compound, space group, case, theory, result
ZnSn₂Se₃, P3̄m1, -, r2SCAN meta-GGA, theoretical band gap 0.00 eV
Ba2ZrTiO6, Fm-3m, -2.4% uniaxial strain along [001], SevenNet-0+D3(BJ) (machine-learned potential), volume 13.8 Å³/atom